First-principles data

crystal & space group & system & theory & remark & result \\
\hline
Fe8Co2Si & C2/m & - & HISS & - & density of states within about 0.4 eV of the Fermi level 0.261 states/eV per atom; spin polarisation near the Fermi level -24.42 %; largest spin moment on one atom 3.078 μB \\
(100) tetragonal CaPt3P surface & I4mm & thickness t = 6.0 Å & DFT (r2SCAN) & doubtful & density of states within about 0.2 eV of the Fermi level 0.399 states/eV per atom \\